Calculated properties

Compound	Symmetry	System	Method	Remark	Result
HfO₂ (hafnium oxide)	Pca2₁	hafnium-site silicon neighboring the oxygen vacancy, charge +1, spin 1/2, on the O site with 4 Hf at a mean 2.18 Å, about C1 symmetry, nucleus: O with 4 Hf at 2.12 to 2.32 Å, 4.11 Å from the atom with the most spin	r2SCAN on HSE06 geometries	the electron may be partly the host's own; the sign means little, as η is near 1	C_Q(¹⁷O) -1.16 MHz
alpha-Al2O3	R-3c	Cl on O's site next to F on O's site, charge -1, spin 1/2, about C1 symmetry, nucleus: O with 4 Al at 1.83 to 2.14 Å, 3.34 Å from the atom with the most spin	r2SCAN on HSE06 geometries	this charge is never the stable one	C_Q(¹⁷O) 2.89 MHz; spin-up minus spin-down electron count in the atom's Voronoi cell 0.034 electrons
hexagonal lanthanum oxide	-	lanthanum-site manganese, charge +1, spin 3/2, about Cs symmetry, nucleus: O with 1 Mn at 1.76 Å and 3 La at 2.41 to 2.44 Å, 1.76 Å from the atom with the most spin	r2SCAN on HSE06 geometries	this charge is never the stable one	C_Q(¹⁷O) -5.85 MHz; spin-up minus spin-down electron count in the atom's Voronoi cell 0.045 electrons
MgO (magnesium oxide)	Fm3̄m	oxygen-site nitrogen neighboring magnesium-site titanium, charge -1, spin 1, about C2 symmetry, nucleus: O with 5 Mg at 2.02 to 2.14 Å and 1 Ti at 2.20 Å, 2.2 Å from the atom with the most spin, mean of 2 alike	r2SCAN on HSE06 geometries	-	C_Q(¹⁷O) 0.18 MHz; spin-up minus spin-down electron count in the atom's Voronoi cell 0.051 electrons